DFT results

ωB97M-V//ωB97X-D3(BJ) gives gaseous Mo(CO)3(PH3) (name: tricarbonyl(phosphine)molybdenum) a Mo 5s character of the excess-electron orbital in the relaxed anion of 21 %, a Mo 4d character of the excess-electron orbital in the relaxed anion of 20 %, a C 2p character of the excess-electron orbital in the relaxed anion of 19 %, a P 3p character of the excess-electron orbital in the relaxed anion of 7 %, an O 2p character of the excess-electron orbital in the relaxed anion of 6 % and a C 2s character of the excess-electron orbital in the relaxed anion of 6 %.